r2SCAN molecular dynamics predicts that one impact of a neutral 50 eV Xe atom on adsorbate-free buckled-dimer Si(100)-p(2×2) surface (at normal incidence, aiming point 0.1 Å from the highest Si atom, line of incidence 0.10 Å from surface Si and 1.82 Å from Si at a depth of 1.4 Å, substrate at 0 K, when the force on the projectile peaks) (remark: the slab is thin for this impact; one trajectory, not a mean) has a depth of the projectile (below the host's highest atom, negative above it) of -1.42 Å. r²SCAN predicts that InN (P63mc) with Te on 6.25% of the N sites (2.0×10²¹ cm⁻³) (periodic array of neutral dopants, at the undoped r2SCAN lattice, no spin-orbit coupling) (remark: the same calculation in HSE06 missed its lab check) has an optical effective mass along c (undoped host with as many electrons in rigid bands) of 0.549 m_e and an optical effective mass perpendicular to c (undoped host with as many electrons in rigid bands) of 0.590 m_e. HSE06 gives C on N's site next to Mg on B's site in BN [F-43m] (charge +1, spin 1/2, about C1 symmetry, nucleus: Mg with 3 N at 1.86 to 1.93 Å and 1 C at 1.92 Å, part of the defect, 1.93 Å from the atom with the most spin) (remark: probably depends on the cell's size; the isotropic part lacks core polarization) an isotropic ²⁵Mg hyperfine coupling a of 11.0 MHz and an axial ²⁵Mg hyperfine coupling b (A∥ = a + 2b) of -2.26 MHz. r2SCAN+rVV10 predicts that the reaction O-H* + O-Ti(OEt)3* → (O)2Ti(OEt)2* + EtOH (later ligand exchange; following O-H* + Ti(OEt)4 → O-Ti(OEt)3* + EtOH; the grafted Ti is bonded to one O and one OH of the surface) on hydroxylated anatase TiO2(001), with 4.7 terminal OH per nm² (1.28 nm² cell) has a Bader charge of the reacting H atom at the transition state of 0.62 e. r2SCAN+rVV10 gives H<sub>2</sub>O<sub>2</sub>/α-cristobalite SiO<sub>2</sub>(101) with 4.9 F nm⁻² (molecular adsorption, coverage 0.61 nm⁻²) (remark: not checked against measurements) an adsorption energy (negative if bound) of -0.42 eV. HSE06 gives substitutional palladium on the aluminum site in α-Al<sub>2</sub>O<sub>3</sub> (charge -2, spin 1/2, about C1 symmetry, nucleus: O with 3 Al at 1.77 to 1.86 Å and 1 Pd at 2.10 Å, 2.1 Å from the atom with the most spin) a principal ¹⁷O hyperfine value (smallest in size) of -10.9 MHz, a principal ¹⁷O hyperfine value (middle in size) of -11.5 MHz, a principal ¹⁷O hyperfine value (largest in size) of -28.6 MHz and a core-polarization part of the isotropic ¹⁷O hyperfine coupling of 3.89 MHz. HSE06 on r2SCAN geometries predicts that an O atom (bonded to 4 In; 3.42 Å from the defect) at an O vacancy (charge +2; the missing O was bonded to 2 In and 1 Zn; nearest metals Zn at 2.2 Å, In at 2.3 Å, In at 2.9 Å, Ga at 3.0 Å and In at 3.6 Å) in amorphous indium gallium zinc oxide with an atomic ratio of In:Ga:Zn = 10:1:1 (remark: such values missed their lab check; a learned potential made the glass) has a quadrupole coupling C_Q of ¹⁷O of -4.14 MHz. r²SCAN predicts that Os dissolved in Cu [Fm-3m, cubic] (remark: this method missed its lab check on differences between solutes) has an equilibrium activation energy of diffusion by vacancies, from its most stable site of 2.69 eV. r2SCAN on PBEsol geometries gives In randomly substituted for Al in Ni-Al compound NiAl [Pm-3m, cubic] (6.1 defects per 100 lattice sites, i.e. 12% of the Al sublattice) a rough share of the projected density of states at the Fermi level (on Ni) of 88 %, a rough share of the projected density of states at the Fermi level (on Al) of 8 % and a rough share of the projected density of states at the Fermi level (on In) of 4 %. PBEsol on rescaled r2SCAN geometries gives interstitial chlorine in niobium nitride Nb<sub>4</sub>N<sub>3</sub> [I4/mmm, tetragonal] (P_HCl = P_H<sub>2</sub> = 1 bar, solid solution only, compounds not considered) (remark: not checked against measurements) a log10 of the solubility in Cl atoms per host atom (100 °C) of -52.8, a log10 of the solubility in Cl atoms per host atom (400 °C) of -31.9 and a log10 of the solubility in Cl atoms per host atom (800 °C) of -22.2. r²SCAN gives interstitial O at the (11-21)[1-100] symmetric tilt grain boundary in hcp Ti (1 O atom per 0.25 nm² of GB, loaded normal to the GB at 0 K, lateral dimensions fixed, 36-site bicrystal, minimum width 5.1 Å, GB spacing 13 Å, strain relative to the clean bicrystal length, tension positive) (remark: a lower structure of the boundary may exist; the cell's two boundaries interact; the boundary hardly binds this guest, so it's unlikely to reach this coverage) a normal stress (at 0% strain) of -1.0 GPa, a normal stress (at 3% strain) of 4.4 GPa, a normal stress (at 6% strain) of 8.8 GPa and a normal stress (at 9% strain) of 12.0 GPa. harmonic transition-state theory on RPBE//rev-vdW-DF2 gives the reaction (CH3)2NNH2* → N(CH3)2* + NH2* on Ru(0001) precovered with 2.5 acac per nm² (1.59 nm² cell, acac: acetylacetonate) (remark: may be too fast, as any rise to the separated fragments isn't counted) a log10 of the forward rate constant in s⁻¹ (200 °C) of 9.3, a log10 of the forward rate constant in s⁻¹ (300 °C) of 10.0 and a log10 of the forward rate constant in s⁻¹ (400 °C) of 10.5. harmonic transition-state theory on rev-vdW-DF2 gives the reaction HF* → F* + H* on Si-terminated IrSi(011) (axes b < a < c) precovered with 10.2 F per nm² (supercell area of 1.57 nm²) (remark: this method missed its lab check on clean surfaces' barriers; the surface itself rearranges; the layer rearranges into a lower form than its reference; an adsorbed state may be short-lived; the layer has a lower arrangement that the search missed; counts from the reactant's rearranged layer; the search may have missed a lower arrangement of the layer; may include a further rebuilding of the surface) a log10 of the forward rate constant in s⁻¹ (200 °C) of 5.2, a log10 of the forward rate constant in s⁻¹ (300 °C) of 6.4 and a log10 of the forward rate constant in s⁻¹ (400 °C) of 7.2. r2SCAN + transition-state theory with a kT/h prefactor gives a Si dangling bond (backed by three Si, a model of the Pb1 centre) near the interface of Si<sub>4</sub>O<sub>5</sub>N<sub>2</sub>/Si(001) (1.0 Å into the Si from interface 2, total charge +1, reaction: Si-H → H in one of that atom's back bonds) (remark: one path at one site in one model; the bonds that change differ from those named; the same calculation in HSE06 missed its lab check) a log10 of the zero-point-corrected reverse rate per second (at 125 °C) of 8.4 and a log10 of the zero-point-corrected reverse rate per second (at 400 °C) of 10.5. PBE0-D3(BJ)//ωB97X-D3(BJ) (ωB97X-V for some structures) predicts that the homogeneous gas reaction in which Co(CH<sub>2</sub>CHCH<sub>2</sub>)(CO)<sub>3</sub> and AlH(CH<sub>3</sub>)<sub>2</sub> swap ligands to yield CoH(CO)<sub>3</sub> and Al(CH<sub>2</sub>CHCH<sub>2</sub>)(CH<sub>3</sub>)<sub>2</sub> (remark: not checked against measurements; the saddle lies below the separated products) has an activation enthalpy at 298 K (from separated reactants, singlet path) of 44.1 kJ/mol. LAK with a full core hole on r2SCAN geometries gives an O atom (neighbours Ga at 1.86 Å (which has 4 O), Ga at 2.08 Å (4 O), In at 2.13 Å (5 O), In at 2.47 Å (6 O); 2.46 Å from the defect) at an O vacancy (charge 0; the missing O was bonded to 1 In and 2 Ga; nearest metals In at 1.8 Å, Ga at 1.8 Å, Ga at 2.7 Å, Ga at 3.0 Å and In at 3.6 Å) in amorphous In-Ga oxide (In:Ga = 2:1) (1 eV broadening, energy scale calibrated to ZnO's measured peak) (remark: such values missed their lab check; a learned potential made the glass; the structure isn't a minimum in HSE06; it may ionize in a larger cell) an onset of the O K-edge absorption (where the cross-section reaches 0.25 Mb) of 531.47 eV, a centroid of the O K-edge absorption (over 528 to 548 eV) of 538.40 eV, a peak energy of the O K-edge absorption (1st of 3 peaks) of 533.4 eV, a peak energy of the O K-edge absorption (2nd of 3 peaks) of 535.7 eV and a peak energy of the O K-edge absorption (3rd of 3 peaks) of 538.2 eV. r²SCAN gives N on O's site in HfO2 [Pca21] (on the O site with 3 Hf neighbours at a mean 2.10 Å, net spin 1 μB at charge +2 and 0 μB at charge +1, in a metastable form at charge +2) (remark: such energies were too low in their lab check) a vertical emission energy if radiative (electron capture at charge +2) of 2.83 eV and a vertical photoionization energy (hole release from charge +2) of 2.11 eV. PBEsol on r2SCAN geometries predicts that an added Ni atom in a-SiCN:H (H content 21 at.%) (charge +1, Fermi level at the gap centre, ⟨lowest-energy site⟩ averaged over the simulation cells) (remark: not checked against measurements; the glass is a bond-switching model; the guest binds to a flaw of the glass in some cells; the glass settled further in some cells) has a solution energy (against bulk Ni) of 1.54 eV and a solution energy (against a free Ni atom) of -3.92 eV. RPBE predicts that Cu diffusion along the fcc Rh Σ3[1-10](112) STGB (remark: the same calculation in r2SCAN missed its lab check) has a migration barrier of the pair of substitutional Cu and a vacancy on Rh sites (along [1-10]) of 0.82 eV, a migration barrier of the pair of substitutional Cu and a vacancy on Rh sites (along [11-1]) of 0.90 eV, a migration barrier of the Cu interstitial or interstitialcy (along [1-10]) of 0.80 eV and a migration barrier of the Cu interstitial or interstitialcy (along [11-1]) of 1.28 eV. r2SCAN+rVV10 gives the reaction Si-Si + HCl → Si-Cl + H-Si of one molecule with one Si-Si bond in amorphous SiOₓ with x = 1.5 (modelled as Si44O66) (at one 2.37 Å bond picked as typical, with the attacked Si bonded to 3 O and 1 Si, and the leaving Si to 2 O and 2 Si at angles of 99°, 109° and 117° to the bond, with the molecule beside it, before it reacts) (remark: the glass is a bond-switching model) a distance from the attacked Si to the leaving Si of 2.39 Å, a distance from the attacked Si to the molecule's Cl of 3.14 Å, a distance from the molecule's Cl to the transferred H of 1.32 Å and a distance from the leaving Si to the transferred H of 3.33 Å. LAK on r2SCAN geometries gives an O atom (bonded to 3 In and 1 Zn at 2.05 to 2.57 Å) in non-crystalline In-Zn oxide of metal composition In:Zn = 2:1 (quenched structure 4, no defects) (remark: such values missed their lab check; a learned potential made the glass) a quadrupole coupling C_Q of ¹⁷O of -2.99 MHz. PBEsol gives a perovskite CaTiO<sub>3</sub>/CaZrO<sub>3</sub> (001) superlattice (layer thicknesses of 1 and 1 cation planes, no external stress, P21 phase, pseudocubic a ≤ b) (remark: not checked against measurements) a lattice constant a of 3.904 Å, a lattice constant b of 3.914 Å, a lattice constant c of 3.898 Å, a volume per formula unit of 59.53 Å³, a mean bond angle at the anions that join octahedra of 148.6 degrees and a largest deviation of a cell angle from 90° of 1.7 degrees. B2GP-PLYP-D3(BJ)//ωB97X-D3(BJ) gives Mg(OH)(CF3COCHCOCF3) + e⁻ → Mg(OH) + [CF3COCHCOCF3]⁺ (rearranged) + 2 e⁻, gas phase (hfac: hexafluoroacetylacetonato) (remark: not checked against measurements) a thermochemical threshold energy at 0 K of 15.49 eV. r2SCAN-D4//ωB97X-D3(BJ) predicts that the reactant complex of the gas-phase abstraction Ru(C6H6)(chd) + F → Ru(cyclo[CH2CHCHCHCHCH])(C6H6) + HF (doublet; chd: 1,3-cyclohexadiene) (remark: not checked against measurements) has an enthalpy at 298 K relative to the separated reactants of -256.9 kJ/mol. r²SCAN gives interstitial phosphorus in Ta [Im-3m, cubic] (most favorable position, P 6-fold coordinated by Ta) (remark: rough, from a coarse k-mesh) a relaxation volume of 20.1 Å³. PW6B95-D3(BJ)//ωB97X-D3(BJ) gives the exit-channel complex of the gas-phase WOF<sub>4</sub> + SiH<sub>3</sub> → WOF<sub>3</sub> + SiH<sub>3</sub>F abstraction (spin-1/2 state) (remark: not checked against measurements; strong spin-orbit coupling is left out) an enthalpy at 298 K relative to the separated reactants of -142.7 kJ/mol. harmonic transition-state theory on r2SCAN+rVV10//rev-vdW-DF2 predicts that the reaction SiH3CH3* → SiH2CH3* + H* on Ni/Si-terminated NiSi(111) precovered with 2.6 PF3 per nm² (1.16 nm² cell) (remark: the same calculation in rev-vdW-DF2 missed its lab check on clean surfaces' barriers) has a log10 of the forward rate constant in s⁻¹ (200 °C) of 8.9, a log10 of the forward rate constant in s⁻¹ (300 °C) of 9.4, a log10 of the forward rate constant in s⁻¹ (400 °C) of 9.8 and a log10 of the reaction probability per collision from the gas (300 °C, if the layer doesn't block it) of -2.7. HSE06 on r2SCAN geometries predicts that an O atom (bonded to 3 In and 1 Ga; 3.13 Å from the defect) at interstitial H (charge -1; as H on metal; nearest metals In at 1.8 Å, Ga at 2.0 Å, Zn at 2.0 Å, Ga at 2.8 Å and Ga at 3.1 Å) in amorphous indium gallium zinc oxide with an atomic ratio of In:Ga:Zn = 3:2:1 (remark: such values missed their lab check; a learned potential made the glass; usually not the lowest form at this charge) has a quadrupole coupling C_Q of ¹⁷O of -1.68 MHz. r²SCAN predicts that one additional Rh atom in an amorphous SiOₓ network with x = 1.5 (net charge 0, mean of the cells) (remark: the glass is a bond-switching model) has a net spin moment (at the start of migration) of 1 μB, a distance from Rh to its nearest atom (at the start of migration) of 2.16 Å and a strain energy of the glass (at the start of migration) of 4.04 eV. HSE06 on r2SCAN geometries gives MgZnO<sub>2</sub> (Pmc21) with 6.25% of the Mg sites occupied by Hf (1.3×10²¹ cm⁻³) (chemically ordered alloy, periodic neutral impurities, r2SCAN lattice of the undoped host, spin-orbit coupling neglected) (remark: this method missed its lab check) a theoretical change in the band gap on doping (between the host-like band edges) of -0.308 eV. r²SCAN gives substitutional aluminum on the gallium site paired with an oxygen interstitial in β-Ga<sub>2</sub>O<sub>3</sub> (charge +1, at a 6-fold site of Ga and a 3-fold site of O, C1 symmetry, atom: the defect's O, with 1 O and 1 Al as neighbours) an on-site force constant (stiffest axis, with all other atoms held) of 44.1 eV/Å², an on-site force constant (middle axis, with all other atoms held) of 9.82 eV/Å² and an on-site force constant (softest axis, with all other atoms held) of 4.32 eV/Å². rev-vdW-DF2 predicts that the reaction BH<sub>3</sub>* + Cl* → BH<sub>2</sub>* + HCl* on Ir(111) precovered with 7.8 Cl per nm² (supercell area of 1.03 nm²) (remark: the layer rearranges into a higher form than its reference, and a lower one may exist; the search may have missed a lower arrangement of the layer; further bonds break past the saddle) has a B-H distance in the transition state (breaking bond) of 1.95 Å, a H-Cl distance in the transition state (forming bond) of 1.44 Å, a magnitude of the transition state's imaginary frequency (rigid slab) of 407 cm-1, a net Bader charge on the adsorbate in the transition state of 0.31 e and a zero-point correction to the forward barrier of -0.08 eV.